crystal, space group, method, remark, calculated bandgap energy [eV]
Tm3CuGeS7, P63, r2SCAN, 4f levels left out, 2.0